DFT results

Task: estimate the DFT (r2SCAN) result for TiCr2AlC2 [P63/mmc] (remark: doubtful: it includes the strain energy of another functional's geometry).
Answer: formation energy -0.42 eV/atom

Q: What does DFT (r2SCAN) give for rhombohedral titanium cobalt vanadium silicide (Ti2CoVSi2) [R3m, No. 160]?
A: The formation energy is -0.51 eV/atom.

Task: estimate the DFT-PBEsol result for Fr4MgP2 [R-3m].
Answer: formation energy -0.25 eV/atom

Q: What does DFT (r2SCAN) give for cubic lead niobium oxide (PbNbO3) [Pm-3m, No. 221]?
A: The formation energy is -2.22 eV/atom.